DFT results

Task: estimate the r2SCAN result for EuMgCd intermetallic in No. 189.
Answer: μ_0M_s 1.07 T and spin polarisation at the Fermi level 25 %

Q: What does r2SCAN+rVV10 give for Sr2PdGa intermetallic in No. 160?
A: The modulus of rigidity (G) is 6.6 GPa, the E is 18.2 GPa, the ν is 0.37, the ρ_calc is 4.38 g/cc, the bulk modulus under hydrostatic loading is 19.3 GPa and the universal anisotropy factor AU is 2.0.

Q: What does r2SCAN+rVV10 give for the 119Sn Mössbauer spectrum of Sn4TeS3 in Pm?
A: The mean isomer shift δ with respect to CaSnO3 or SnO2 is 3.23 mm/s.

Q: What does r2SCAN+U give for SrCaVF6 in P-31c?
A: The splitting between the top valence band and the next same-spin band is 0.00 eV.